Computed values

- AlF4In in C2/m, #12: r²SCAN+rVV10 mean Bader charge on indium atoms 0.90 e, mean Bader charge on aluminum atoms 2.63 e, mean Bader charge on fluorine atoms -0.88 e
- As3BiGa4 in P-43m, #215: GW (G₀W₀@HSE06) calculated min. direct gap 0.40 eV, renormalisation factor Z at the valence-band maximum 0.75, quasi-particle pole strength at the conduction band bottom 0.76
- Sc3Sn in I4/mmm: r²SCAN Drude plasma frequency 2.57 eV, RMS Fermi velocity 2.44 ×10⁵ m/s, product of resistivity and mean free path 20.1 ×10⁻¹⁶ Ω m², ħω_p,min 2.44 eV, maximum plasma energy ħω_p 2.64 eV, electrical resistivity times electron mean free path (ρ·λ) for transport along the best axis 18.1 ×10⁻¹⁶ Ω m²
- La2NiO6Tl in P2_1/c, #14: r²SCAN+U formation enthalpy -2.34 eV/atom
- BaH10Sr4 in R-3m, #166: r²SCAN average Bader volume per Ba atom 28.1 Å^3, average Bader volume per Sr atom 20.2 Å^3, average Bader volume per H atom 15.5 Å^3
- NiPtScSn in F-43m, #216: r²SCAN free-carrier plasma energy without interband screening 4.56 eV, first (lowest) plasmon energy 13.63 eV, negative of the ratio of the real to the imaginary part of the permittivity at 633 nm 0.06, absorptance averaged over the solar spectrum in the opaque limit 46 %, visible light transmittance of a 10 nm film 34 %, mean imaginary part of the interband dielectric function from 800 to 2500 nm 27
- Au3MgPd3 in P6_3/m, #176: r²SCAN average Bader volume per Mg atom 5.6 Å^3, average Bader volume per Pd atom 17.7 Å^3, average Bader volume per Au atom 18.4 Å^3
- Ti2CuZn8 in C2/m: r²SCAN maximum ρλ over the transport axes 27.2 ×10⁻¹⁶ Ω m²
- MgPd3Sr2Zn4 in P-4m2, #115: r²SCAN real dielectric function ε_1(633 nm) -13, imaginary part of the dielectric constant at a wavelength of 633 nm 11
- MnO8RaS2 in C2/m, #12: r²SCAN+U shifted to the HSE06 gap long-wavelength limit of the optical refractive index n_∞ 1.62, ion-clamped dielectric constant 2.63, real part of the complex refractive index at 589 nm 1.63, long-wavelength birefringence 0.027, double refraction for 589 nm light 0.028, Abbe number 72
- CrScZn4 in F-43m, #216: r²SCAN λ_dip (reflectance) 480 nm, dip reflectivity R_dip 44 %
- AuCu2Ga2 in C2/m, #12: r²SCAN average Bader volume per Cu atom 12.7 Å^3, average Bader volume per Au atom 20.8 Å^3, average Bader volume per Ga atom 14.6 Å^3
- C6H12K2MnN8O16 in P-1, #2: r²SCAN + SOC MAE per unit volume 0.015 MJ/m³, MAE 0.044 meV per magnetic atom, magnetic polarization J (spin only) 0.13 T
- Cu3Ni3Pt2 in Pmmm, #47: r²SCAN 44 component of the elastic stiffness tensor in Voigt notation 114 GPa, 55 component of the elastic stiffness tensor in Voigt notation 96.2 GPa, 66 component of the elastic stiffness tensor in Voigt notation 112 GPa
- Au3Ca2PdZn4 in P-4m2, #115: r²SCAN shear modulus G 15.9 GPa, modulus of elasticity in tension 44.9 GPa, Poisson ratio (ν) 0.41, crystallographic density D_x 8.92 g/cm^3, bulk modulus B 78.3 GPa, universal anisotropy index A^U 1.9
- As2SbSc6Te3 in C2/m, #12: r²SCAN mean Bader charge on scandium atoms 1.59 e, mean Bader charge on antimony atoms -1.66 e, mean Bader charge on arsenic atoms -1.93 e, mean Bader charge on tellurium atoms -1.35 e
- Ti6AgSn in P-6m2: r²SCAN number of 3d electrons per titanium atom in filled states 3.0, titanium 3d band centre (filled states only, Fermi level at zero) -1.26 eV, number of 4d electrons per silver atom in filled states 9.7, silver 4d band centre (filled states only, Fermi level at zero) -5.27 eV, number of 5s electrons per tin atom in filled states 1.4, tin 5s band centre (filled states only, Fermi level at zero) -8.31 eV
- F6Fr2InTl in Fm-3m, #225: r²SCAN V_zz(Fr) 0.00 ×10²¹ V/m², V_zz(Tl) 0.00 ×10²¹ V/m², V_zz(In) 0.00 ×10²¹ V/m², V_zz(F) 7.46 ×10²¹ V/m², η_Q(F) 0.00
- Ag2In2MgPd2Zr in P-4m2, #115: r²SCAN ε_2 at 3 eV excluding the intraband (Drude) term 17, ε_2 at 5 eV excluding the intraband (Drude) term 6.8
- C8H2CdCl2O4 in P2_1/c, #14: r²SCAN+rVV10 shear modulus G 8.3 GPa, modulus of elasticity in tension 21.3 GPa, Poisson ratio (ν) 0.28, crystallographic density D_x 2.67 g/cm^3, bulk modulus B 14.3 GPa, universal anisotropy index A^U 2.6
- AlFe2Mo in Fm-3m, #225: r²SCAN formation enthalpy -0.11 eV/atom
- PbSc2Se4 in Pnma, #62: HSE calculated electronic band gap 1.99 eV
- MnPd7Ge2 in I4/mmm: r²SCAN magnetic moment per atom 0.00 μB/atom
- La2MnSe5Sn in Cmc2_1, #36: r²SCAN+rVV10 shortest Mn–Se distance 2.47 angstrom, shortest Sn–Se distance 2.73 angstrom, shortest La–Se distance 3.07 angstrom